DFT results

- Ta6RhAu (space group Pm-3): DFT (r2SCAN) magnetic moment per atom 0.00 μ_B/atom
- ordered Ga1.5Al0.5O3 (space group R-3): r²SCAN+rVV10 K0 244 GPa
- Cu2SiS3 (space group Imm2): r²SCAN+rVV10 formation energy per atom -0.54 eV atom⁻¹
- Y2Ti3O9 (space group Pnma), substitutional Zn impurity at the Y site (Zn_Y): r²SCAN, against HSE06's band edges donor transition level below the conduction band minimum 3.08 eV, distance of the deepest charge transition level from the closer band edge 0.80 eV, ionisation energy of the Zn acceptor (EA − E_VBM) 0.80 eV
- α-Mg2GeO4: DFT (r2SCAN) formation energy per atom -2.55 eV atom⁻¹
- In5Sn6 (space group C2/m): r²SCAN+rVV10 formation energy per atom 0.07 eV atom⁻¹
- TaNb6In (space group Pm-3): DFT (r2SCAN) formation energy per atom -0.06 eV atom⁻¹
- Ca3Cu2Zn3 (space group Cmcm), (001) surface plane: DFT (r2SCAN) E_surf 0.75 J m-2
- Ti4SiN3 (space group P63/mmc): r²SCAN+rVV10 mass density 5.01 g/cm^3, formation energy with respect to competing phases 32 meV per atom, atomisation energy per atom 6.55 eV atom⁻¹, Fermi-level density of states 0.44 per eV per atom
- PdCd3 (space group I4/mmm): DFT (r2SCAN) atomic volume 18.6 A^3/atom
- WPd7 (space group Fm-3m): DFT (r2SCAN) atomic volume 14.9 A^3/atom
- K3GaO3 (space group C2/m): an optimally tuned hybrid (PBE-based) optimally tuned short-range exact-exchange fraction 28.2 %, Wannier function spread (tuning orbital) 1.74 Å²
- CuPt2S4 (space group P2/m): DFT (r2SCAN) shear modulus G 44 GPa, Young's modulus 116 GPa
- TiO2 (space group P-3m1): hybrid DFT (HSE06) calculated direct band gap 4.60 eV, mass density 3.15 g/cm^3, formation energy with respect to competing phases 161 meV per atom; vs lab value: TiO2 (anatase, I41/amd): smallest direct gap 3.5 eV; TiO2 (tetragonal): density 4.23 g/cm³ (298 K)
- HfSi2 (space group Fddd): DFT (r2SCAN) formation energy per atom -0.48 eV atom⁻¹
- La4Ga2O9 cuspidine, (011) surface plane: DFT (r2SCAN) E_surf 0.98 J m-2